{"formula": "tetragonal MgBeSi2P4", "sg": "I-4", "case": "P-site vacancy (V_P)", "xc": "r2SCAN with HSE06 band edges", "remark": "further charges may be stable", "(1+/0) charge transition level above the VBM [eV]": 0.93, "(1+/0) charge transition level below the CBM [eV]": 1.05, "(0/1-) charge transition level above the VBM [eV]": 1.46, "(0/1-) charge transition level below the CBM [eV]": 0.52}
{"formula": "orthorhombic YBiO3", "sg": "Pnma", "case": "F substitutional on O (F_O), 8d site (0.18, 0.57, 0.66)", "xc": "r2SCAN with HSE06 band edges", "emission FWHM at 300 K for hole capture in charge state 0 [eV]": 0.70}
{"formula": "columbite-type MgV2O6", "case": "vanadium-site vacancy (v_V), at the allowed chemical potentials that minimize its formation energy", "xc": "r2SCAN with HSE06 band edges", "formation energy (E_F = E_g/2) [eV]": 5.97}
{"formula": "monoclinic AgMoO2(PO4)", "sg": "P21/c", "case": "C substitutional on O (C_O), 4e (0.04, 0.16, 0.76)", "xc": "r2SCAN with HSE06 band edges", "unpaired-spin count for q = +4": 0.00, "unpaired-spin count for q = +3": 1, "unpaired-spin count for q = +2": 0.00, "unpaired-spin count for q = +1": 1, "unpaired-spin count for q = 0": 0.00}
{"formula": "BaGdO2", "sg": "R-3m", "case": "(0001) surface, ending in half a plane of Ba over O", "xc": "r²SCAN", "out-of-plane displacement of outer barium atoms (positive away from the slab centre) [Å]": -0.14}
{"formula": "orthorhombic Sb2O3", "sg": "Pccn", "case": "N substitutional on O (N_O), 8e (0.15, 0.06, 0.86)", "xc": "HSE", "(1+/1-) charge transition level above the VBM [eV]": 0.71, "(1+/1-) charge transition level below the CBM [eV]": 2.48}
{"formula": "tetragonal HfSiO4", "sg": "I41/amd", "case": "Y–N complex (Y_Hf–N_O)", "xc": "PBE0", "pair binding energy (positive means attraction) for N_O^• + Y_Hf′ ⇌ (N_O–Y_Hf)^× [eV]": 0.45, "pair binding energy (positive means attraction) for N_O^× + Y_Hf′ ⇌ (N_O–Y_Hf)′ [eV]": -0.18, "pair binding energy (positive means attraction) for N_O′ + Y_Hf′ ⇌ (N_O–Y_Hf)′′ [eV]": -0.70}
{"formula": "orthorhombic YCrO3", "sg": "Pnma", "case": "(001)-oriented surface, outermost layer 2 O, subsurface O", "xc": "r2SCAN+U", "unoccupied surface-state depth (E_c − E_ss) [eV]": 0.68, "tensile surface stress τ averaged over in-plane directions [N/m]": 1.5}
{"formula": "C15b ZrCu5", "case": "(111)-oriented surface, outermost layer Cu, subsurface Cu and Zr", "xc": "r²SCAN", "vacuum work function [eV]": 4.66}
{"formula": "ScSb0.5As0.5", "sg": "Fm-3m", "case": "random alloy", "xc": "r2SCAN+rVV10", "avg. NN spacing (Sc–Sb) [Å]": 2.89, "avg. NN spacing (Sc–As) [Å]": 2.78}
{"formula": "half-Heusler ScPtSb", "case": "As substitutional on Sb (As_Sb), at the allowed chemical potentials that minimize its formation energy", "xc": "r2SCAN with HSE06 band edges", "E_form at the VBM (q = 0) [eV]": 0.16}
{"formula": "ZrAu3", "sg": "Pmmn", "xc": "r²SCAN", "volume [A^3/atom]": 18.3}